| crystal | symmetry | case | functional | remark | result |
|---|---|---|---|---|---|
| p(2×2)-O on Ir(111) at a quarter monolayer in fcc hollows | - | band of the bend of CH bonded to two C, Ir and Pt (mixed with the bend of CH bonded to two C and Pt; C-C stretch of CH bonded to two C and Pt; the 2nd highest in wavenumber of 4 such; one mode per cell) at the reacting site after the step Pt(MeCp)Me3 → C9H15Pt* + H* (Pt(MeCp)Me3 dissociates at a C-H bond of the ring's methyl), 1.0 nm² cell | r²SCAN+rVV10 | not checked against measurements; the product may have lower forms | infrared band strength per cell for out-of-plane polarisation 0.1 km/mol |
| hydroxylated α-Al2O3(1-102) with 4.1 terminal and 4.1 bridging OH per nm² | - | ordered monolayer of the silanetriol C6H8O3Si (O-H* + R-Si(OH)3 → O-Si(OH)2R* + H2O, R = phenyl), 4.11 molecules per nm², 2 per cell | rev-vdW-DF2 | this kind of calculation missed its lab check; such tilts were far too large; the silanes aren't cross-linked; protons moved, so the layer isn't quite the equation's product | average tail tilt angle from the surface normal 32 degrees |
| bare Ru(0001) | - | band of the rock of CH3 bonded to three Ru (2 modes per cell) at the reacting site before the step Me* → CH2* + H* (earlier: Me is adsorbed alone), 1.0 nm² cell | r²SCAN+rVV10 | such values missed their lab check in r2SCAN+rVV10 | lowest harmonic normal-mode frequency within the band 452 1/cm; harmonic vibrational frequency of the band's highest mode 458 1/cm |
| WO3 | P21/c | Be on W's site | DFT (r2SCAN) | this charge state isn't settled | dNN(Be–O) at q = +2 1.55 Å; distance of the Be atom from the lattice site, charge +2 1.05 Å; dNN(Be–O) at q = +1 1.57 Å; distance of the Be atom from the lattice site, charge +1 0.95 Å; dNN(Be–O) at q = -4 1.62 Å; distance of the Be atom from the lattice site, charge -4 0.26 Å |